Calculated properties

crystal	space group	functional	result
ScIn3F6	I4/m	r2SCAN	number of 2p electrons per fluorine atom in filled states 5.6; VBM-referenced center of mass of the occupied F 2p partial DOS -4.40 eV
Nb2RhSi2	P4/mbm	r2SCAN	number of 4d electrons per niobium atom in filled states 4.4; occupied Nb 4d band center relative to the Fermi level -2.73 eV; number of 4d electrons per rhodium atom in filled states 8.3; occupied Rh 4d band center relative to the Fermi level -3.17 eV; number of 3p electrons per silicon atom in filled states 2.7; occupied Si 3p band center relative to the Fermi level -4.29 eV